Q: What does HISS give for Mo₃S₇SnTe [#156]?
A: The electronic density of states near the Fermi level (within about 0.4 eV) is 0.053 states/eV per atom.

Task: estimate the revTPSS result for WRuCo2 [I-4m2].
Answer: net magnetization 0.5 μB per atom

Q: What does PET-OMAD-S (machine-learned potential) give for AlPtZn₂ [#59]?
A: The mean atomic volume is 14 Å^3/atom.

Q: What does DFT (LDA) give for AlAs₂Ga₃Sb₂ [#38]?
A: The mixing energy relative to Ga₃AlSb₄ and Ga₃AlAs₄ in the Amm2 structure is 32.41 meV atom⁻¹ and the max. Γ phonon freq. (computed cell) is 346.9 cm-1.

Task: estimate the DFT (LDA) result for AuRbSSe [#26].
Answer: mixing energy relative to RbAuS₂ and RbAuSe₂ in the P4/mbm structure 1.914 meV atom⁻¹

Task: estimate the DFT-HSE06 result for Cd₃MgSeTe₃ [#160] (+1.2% shear strain between [11-20] and [0001]).
Answer: calculated E_gap 1.6 eV

Q: What does DFT (LDA) give for Ge₈Pb₃Si [#1] (remark: doubtful: it includes the strain energy of another functional's geometry)?
A: The mixing energy relative to PbGe₂ and SiGe₂ in the Imm2 structure is 16.33 meV atom⁻¹.

Task: estimate the mBEEF result for AuO₄Sb [#82].
Answer: electron band mass 0.53 m_0